Simulation summary

Q: What does RPBE give for diffusion of the N vacancy along the (10-13) twin boundary in WC-type TaN (remark: not checked against measurements)?
A: The migration energy along [1-210] is 1.82 eV, the migration energy along [30-3-2] is 4.02 eV, the minimum migration barrier over directions, relative to the bulk value is -1.95 eV and the migration barrier in the easiest direction minus the bulk's, plus the segregation energy is -4.33 eV.

Task: estimate the DFT-r2SCAN result for vacancy-assisted Ga migration in Al3Sc in Pm-3m (Al-site substitutional–vacancy pair, vacancy also on the Al site) (remark: not checked against measurements; activation energies built on it missed their lab check).
Answer: activation energy for migration in three dimensions 1.13 eV and highest transition-state energy among the impurity hops, referenced to the ground-state impurity–vacancy complex 0.88 eV

Task: estimate the HSE06 on r2SCAN geometries result for Ru migration by the vacancy mechanism in TiAlN2 in I41/amd (an ordered alloy, on N's site, paired with a vacancy of N) (remark: not checked against measurements; a lower path may be missing; a hybrid on so coarse a k-mesh is unreliable in a metal; activation energies built on it missed their lab check).
Answer: activation energy for migration in three dimensions 4.03 eV and highest transition-state energy among the impurity hops, referenced to the ground-state impurity–vacancy complex 4.03 eV

Task: estimate the DFT-r2SCAN result for diffusion of the Ni vacancy along the Σ9 (221)[1-10] symmetric tilt grain boundary in CsCl-type NiAl (remark: not checked against measurements).
Answer: migration energy along [1-10] 1.78 eV, migration energy along [11-4] 2.03 eV, minimum migration barrier over directions, relative to the bulk value -1.02 eV and migration barrier in the easiest direction minus the bulk's, plus the segregation energy -1.13 eV